| crystal | system | functional | remark | segregation energy from a substitutional site in bulk Cu (negative if bound) [eV] |
|---|---|---|---|---|
| Ni at the fcc Cu Σ19(331)[1-10] symmetric tilt grain boundary | substituting for Cu 1.8 Å from the boundary plane, one solute atom per 1.11 nm² | r2SCAN meta-GGA | this method missed its lab check | 0.06 |